Computed values

We ran DFT-LDA on a neutral Cu vacancy (14-fold site) in CoNi₃Cu₂Al₆ (space group Amm2) (24-atom host supercell) and found that its density of states within about 0.4 eV of the Fermi energy is 0.422 states/eV per atom.

We ran rVV10 on a sheet of Mo2VSe6 (space group Cm) (1 layer) and found that its cleaving energy is 0.48 J m⁻².

When Mg2Cd3S4Se (space group Imm2) is calculated with HSE03 (remark: doubtful), the directionally averaged hole effective mass (harmonic mean) is 0.542 m_0.

When Cs₃BP₂ (space group C2/c) is calculated with HSE06 hybrid DFT, the calculated VBM–CBM gap is 2.36 eV.

We ran PET-OMat-S (machine-learned potential) on NbWO₄(110) surface (space group I4₁md) (film thickness 7.3 Å) and found that its specific surface energy is 1.02 J m⁻².

When As on the Se site (site 4 of 4) in LaSe₂ (space group Pma2) (1 out of 16) is calculated with r2SCAN meta-GGA (remark: doubtful), the total spin magnetic moment of the cell is 0.333 μ_B and the maximum spin magnetic moment on a single atom is 0.054 μ_B.

We ran r2SCAN meta-GGA on a neutral Zn vacancy (site 3 of 3) in ordered CaZn₂In₀.₅Ga₁.₅ (space group P4̄m2) (30-atom cell, chemical potentials of the pure elements) and found that its defect formation energy is 0.81 eV.

When TiMo3 (space group Fm-3m) is calculated with r2SCAN+SOC, the density of states within about 0.2 eV of the Fermi energy is 0.777 states/eV per atom and the mean magnitude of the group velocity on the Fermi surface is 5.674 10⁵ m/s.

We ran HSEsol on a neutral Ga vacancy in V₃GaC₂ (space group P6₃/mmc) (48-atom host supercell) and found that its density of states within about 0.4 eV of the Fermi energy is 0.396 states/eV per atom.

We ran DFT (PBEsol) on Ga on the In site (site 2 of 4) in In₄N₃P (space group P3m1) (1 out of 16) and found that its density of states within about 0.4 eV of the Fermi energy is 0.094 states/eV per atom.

We ran HSE06 hybrid DFT on RuIr5Ga4 (space group P4/mmm) and found that its calculated VBM–CBM gap is 0.00 eV.

We ran DFT (PBEsol) on V₄Pd (space group Fmmm) and found that its density of states within about 0.2 eV of the Fermi energy is 1.208 states/eV per atom, its Hill-averaged shear modulus G_H is 51.20 GPa, its E_Hill is 141.8 GPa, its polycrystalline Poisson's ratio ν (Hill average) is 0.385, its speed of sound (longitudinal, polycrystalline) is 5.937 km/s and its transverse sound velocity v_t of the polycrystalline aggregate is 2.568 km/s.